{"formula": "gaseous TeOF3⁻", "case": "singlet, anion of: trifluorooxotellurium", "xc": "ωB97X-D3(BJ)", "ZPVE [eV]": 0.225, "lowest harmonic frequency [1/cm]": 152, "highest ν_harm [1/cm]": 919}
{"formula": "gaseous MoO2Cl(OiPr)", "case": "name: chloro(isopropoxo)dioxomolybdenum", "xc": "ωB97X-D3(BJ)", "ZPVE [eV]": 2.926}
{"formula": "gaseous SnMe(OMe)2⁺", "case": "singlet, cation of: dimethoxo(methyl)tin", "xc": "ωB97X-D3(BJ)", "ZPVE [eV]": 3.284}
{"formula": "gaseous BH2(OMe)⁺", "case": "doublet, cation of: methoxyborane", "xc": "ωB97X-D3(BJ)", "ZPVE [eV]": 1.557, "lowest harmonic frequency [1/cm]": 34, "highest ν_harm [1/cm]": 3226}
{"formula": "gaseous MoF2Cl2⁻", "case": "quartet, anion of: dichlorodifluoromolybdenum", "xc": "ωB97X-D3(BJ)", "ZPVE [eV]": 0.153, "lowest harmonic frequency [1/cm]": 71, "highest ν_harm [1/cm]": 635}
{"formula": "gaseous Cu(CO)3⁻", "case": "singlet, anion of: tricarbonylcopper", "xc": "ωB97X-D3(BJ)", "ZPVE [eV]": 0.609, "lowest harmonic frequency [1/cm]": 53, "highest ν_harm [1/cm]": 2040}
{"formula": "gaseous Co(acac)2⁻", "case": "triplet, anion of: bis(acetylacetonato)cobalt", "xc": "ωB97X-D3(BJ)", "remark": "a ground state's spin is unsure", "ZPVE [eV]": 6.084}
{"formula": "gaseous Y(SiH3)Cl2", "case": "name: dichloro(silyl)yttrium", "xc": "ωB97X-D3(BJ)", "ZPVE [eV]": 0.692, "lowest harmonic frequency [1/cm]": 29, "highest ν_harm [1/cm]": 2188}
{"formula": "gaseous MoEtCl⁺", "case": "quartet, cation of: chloro(ethyl)molybdenum", "xc": "ωB97X-D3(BJ)", "ZPVE [eV]": 1.765}
{"formula": "gaseous 2-C4F8⁺", "case": "doublet, cation of: (E)-octafluoro-2-butene", "xc": "ωB97X-D3(BJ)", "ZPVE [eV]": 1.284}
{"formula": "gaseous Rh(hfac)⁻", "case": "doublet, anion of: (hexafluoroacetylacetonato)rhodium", "xc": "ωB97X-D3(BJ)", "ZPVE [eV]": 1.765}
{"formula": "gaseous SeMe(SH)⁻", "case": "doublet, anion of: methyl(sulfanyl)selenium", "xc": "ωB97X-D3(BJ)", "ZPVE [eV]": 1.220, "lowest harmonic frequency [1/cm]": 59, "highest ν_harm [1/cm]": 3155}
{"formula": "gaseous AlCl(OMe)⁻", "case": "singlet, anion of: chloro(methoxo)aluminium", "xc": "ωB97X-D3(BJ)", "ZPVE [eV]": 1.153, "lowest harmonic frequency [1/cm]": 64, "highest ν_harm [1/cm]": 3054}
{"formula": "gaseous SiMe2F", "case": "name: fluorodimethylsilicon", "xc": "ωB97X-D3(BJ)", "ZPVE [eV]": 2.074}
{"formula": "gaseous Si(NMe2)(OH)", "case": "name: (dimethylamido)(hydroxo)silicon", "xc": "ωB97X-D3(BJ)", "ZPVE [eV]": 2.671}
{"formula": "gaseous ClOF⁻", "case": "doublet, anion of: fluorooxochlorine", "xc": "ωB97X-D3(BJ)", "ZPVE [eV]": 0.084}
{"formula": "gaseous P(OEt)", "case": "name: ethoxophosphorus", "xc": "ωB97X-D3(BJ)", "ZPVE [eV]": 1.928}
{"formula": "gaseous CHI2⁻", "case": "singlet, anion of: diiodomethyl radical", "xc": "ωB97X-D3(BJ)", "ZPVE [eV]": 0.373}
{"formula": "gaseous Ir(OMe)⁻", "case": "doublet, anion of: methoxoiridium", "xc": "ωB97X-D3(BJ)", "remark": "a ground state's spin is unsure", "ZPVE [eV]": 1.096, "lowest harmonic frequency [1/cm]": 154, "highest ν_harm [1/cm]": 2972}
{"formula": "gaseous Ta(NtBu)(NMe2)2⁺", "case": "singlet, cation of: (tert-butylimido)bis(dimethylamido)tantalum", "xc": "ωB97X-D3(BJ)", "ZPVE [eV]": 7.994}
{"formula": "gaseous Ti(vinyl)4⁻", "case": "doublet, anion of: tetravinyltitanium", "xc": "ωB97X-D3(BJ)", "ZPVE [eV]": 4.394}
{"formula": "gaseous Co(OAc)2", "case": "name: bis(acetato)cobalt", "xc": "ωB97X-D3(BJ)", "ZPVE [eV]": 2.802}
{"formula": "gaseous HfF4(py)⁺", "case": "doublet, in loosely held pieces, cation of: tetrafluoro(pyridine)hafnium", "xc": "ωB97X-D3(BJ)", "ZPVE [eV]": 2.625}
{"formula": "gaseous AsBr2⁻", "case": "singlet, anion of: arsenic dibromide", "xc": "ωB97X-D3(BJ)", "remark": "a ground state's spin is unsure", "ZPVE [eV]": 0.038}